compound  case  method  remark  quadrupole coupling eQVzz/h of ⁷⁵As [MHz]
zinc blende gallium arsenide  Ga monovacancy, charge -1, spin 1, about C3v symmetry, nucleus: As with 3 Ga at 2.43 Å, 3.63 Å from the atom with the most spin  r2SCAN on HSE06 geometries  probably depends on the cell's size; rough, as it's sensitive to the k-mesh  -48.6